Computed values

* a free-standing (110) film of 6 cation layers cut from rutile (P42/mnm) TiO2, 2×1 cell, bare, doped with 1 La for Ti and 1 F for O per 38 Å² cell, dopants in the outermost cation layer: LDA on r²SCAN+rVV10 geometries (remark: the same calculation in r2SCAN+rVV10 missed its lab check) segregation energy from the film's middle (negative if favorable) -1.834 eV per La
* a free-standing (111) film of 6 cation layers cut from cubic (fluorite, Fm-3m) CeO2, 1×2 cell, bare, doped with 2 La for Ce and 1 O vacancy per 102 Å² cell, dopants in the outermost cation layer: r²SCAN on r²SCAN+rVV10 geometries (remark: the same calculation in r2SCAN+rVV10 missed its lab check) segregation energy from the film's middle (negative if favorable) -0.517 eV per La
* t-ZrO2 (101) slab in vacuum (P42/nmc, 6 cation layers), indexed on a 3.6 × 3.6 × 5.2 Å cell, with 2 H2O taken up on each face, doped with 1 La for Zr and 1 interstitial H per 45 Å² cell, dopants in the second cation layer: PBEsol on r²SCAN+rVV10 geometries (remark: the same calculation in r2SCAN+rVV10 missed its lab check) segregation energy from the film's middle (negative if favorable) -0.600 eV per La
* free-standing (010) slab of polar orthorhombic (Pca21) Hf0.5Zr0.5O2 with 6 cation layers, polar axis c, Hf and Zr in alternate planes, 2×1 cell, bare, doped with 1 La for Hf and 1 interstitial H per 53 Å² cell, dopants in the outermost cation layer: r²SCAN+rVV10 (remark: this method missed its lab check; the doped film is only metastable with the dopants in the middle; includes a lasting rearrangement of the host with the dopants in the middle) segregation energy from the film's middle (negative if favorable) -1.788 eV per La
* free-standing (010) slab of polar orthorhombic (Pca21) HfO2 with 6 cation layers, polar axis c, 2×1 cell, bare, doped with 2 La for Hf and 1 O vacancy per 53 Å² cell, dopants in the outermost cation layer at the face with the higher vacuum level before doping: r²SCAN on r²SCAN+rVV10 geometries (remark: the same calculation in r2SCAN+rVV10 missed its lab check; includes a lasting rearrangement of the host; includes the doped film's leaving its phase with the dopants in the middle) segregation energy from the film's middle (negative if favorable) -0.306 eV per La